DFT results

Ni12SiAs3 (P4/mmm, #123) was studied in r²SCAN, where its ΔH_f equals -0.19 eV atom⁻¹.